Compound & Case & Theory & Remark & log10 of the equilibrium site occupancy (fraction of sites) by the intact molecule at 250 °C, neglecting reactions \\
\hline
amorphous Al₂O₃ with 7.2 OH per 100 Å² of surface & acetylacetone (enol) adsorbed, surface cell area 1.11 nm², p = 10 Pa & transition-state theory on optB88-vdW//r²SCAN+rVV10 & not checked against measurements; one patch of a glass that a learned potential made; the slab has a lower form & -1.0 \\
clean W(110) surface & pentakis(dimethylamido)tantalum adsorbed, surface cell area 1.13 nm², p = 10 Pa & transition-state theory on rev-vdW-DF2//r²SCAN+rVV10 & this method missed its lab check on desorption; the adsorbed molecule has a nearly broken bond & 0.0 \\
amorphous HfO2 with 6.7 OH per nm² & 2,2,6,6-tetramethyl-3,5-heptanedione (enol) adsorbed, 2.39 nm² cell, gas at 10 Pa & transition-state theory on ωB97M-V//r²SCAN+rVV10 & not checked against measurements; one patch of a glass that a learned potential made & 0.0 \\
amorphous TiO₂ with 4.1 OH per 100 Å² of surface & tricarbonyl(trimethylenemethane)ruthenium adsorbed on a full inhibitor layer of trimethoxy(propyl)silane (bound by Si(nPr)(OMe)3 + H* → SiC5H13O2* + CH4O; 2.0 per nm²), surface cell area 1.46 nm², p = 10 Pa & transition-state theory on optB88-vdW//r²SCAN+rVV10 & not checked against measurements; one patch of a glass that a learned potential made; with estimated vibrations & -6.1 \\